compound & symmetry & method & result & expt. \\
\hline
ClLiO$_{3}$ & P1 & DFT-r2SCAN & volume 13.3 Å³ per atom & - \\
rock-salt CsF & Fm-3m & DD-RSH-CAM with spin-orbit coupling & calculated excess of the least direct gap over the band gap by DD-RSH-CAM 0.24 eV & - \\
BrLiOPb & Pnma & DFT-r2SCAN & density 5.66 g/cm³; energy above competing phases -3 meV/atom; cohesive energy 3.66 eV/atom & - \\
Ag$_{3}$F$_{2}$ & C2/m & DFT-r2SCAN & magnetic moment 0.00 μB per atom & - \\
LiCl·H$_{2}$O & Cmcm & r2SCAN+D3 & density 1.86 g/cm³; energy above competing phases -22 meV/atom & LiCl(H2O) (phase not stated): density 1.78 g/cm³ (298 K) \\
Cr2OsO6 & P42/mnm & DFT-r2SCAN & density 7.15 g/cm³; cohesive energy 5.45 eV/atom; states at Fermi level 0.05 per eV per atom & - \\
Br$_{4}$S & P2$_{1}$3 & r2SCAN+rVV10 & volume 32.6 Å³ per atom & - \\
CsS$_{2}$Sn & C2 & r2SCAN+rVV10 & formation energy -0.91 eV per atom & - \\
BLi$_{2}$N$_{2}$Na & I4/mmm & DFT-r2SCAN & calculated band gap 2.82 eV & - \\
Mn$_{3}$Rb$_{2}$Te$_{4}$ & Ibam & a test of r2SCAN's magnetic order (no splitting calculated) & mean altermagnetic splitting in HSE06 0.000 eV & - \\
AgKTe & P4/nmm & DFT-HSE06 & calculated least direct gap 1.62 eV & - \\
BaLi$_{4}$MgTe$_{4}$ & I-4m2 & DFT-r2SCAN & volume 28.1 Å³ per atom & - \\
Al$_{5}$LaNi$_{2}$ & Immm & DFT-r2SCAN & bulk modulus 101 GPa & - \\
GePd$_{2}$S$_{4}$ & P4/nmm & r2SCAN+rVV10 & calculated band gap 0.95 eV & - \\
SSe$_{2}$Zr & P2$_{1}$/m & DFT-r2SCAN & volume 23.9 Å³ per atom & - \\
ordered MnSe$_{0.5}$S$_{0.5}$ & P-6m2 & r2SCAN+rVV10 & calculated least direct gap 1.58 eV & - \\